Simulation summary

Task: estimate the PBEsol result for LuIrAl (P-62m, No. 189).
Answer: enthalpy of formation -0.9 eV per atom

Task: estimate the vdW-DF2 result for AcRuCoO6 (P312, No. 149).
Answer: electronic density of states near the Fermi level (within about 0.2 eV) 0.445 states/eV per atom, spin polarisation of the electronic states near the Fermi level 84.98 % and max. atomic spin moment ms 1.372 μ_B